monoclinic HfO2, substitutional Ba on the Hf site complexed with substitutional Ba on the Hf site, charge -1, spin 1/2, about C1 symmetry, nucleus: Hf with 7 O at 2.03 to 2.23 Å, 6.57 Å from the atom with the most spin / PBEsol on HSE06 geometries (remark: this charge is never the stable one) / integrated spin magnetization in the atom's Voronoi volume: 0.001 electrons